Simulation summary

With rev-vdW-DF2, we obtain for loss of the cyclic CH2CH2CHCHCH2CHCHCH ligand from adsorbed Ir(cyclo-CH2CH2CHCHCH2CHCHCH) to the Ir(100) surface, leaving Ir* (remark: DFT didn't follow the whole path) a Ir-C distance in the transition state (breaking bond) of 2.09 Å, a magnitude of the transition state's imaginary frequency (rigid slab) of 55 cm-1, a net Bader charge on the adsorbate in the transition state of -0.01 e and a zero-point correction to the forward barrier of -0.10 eV.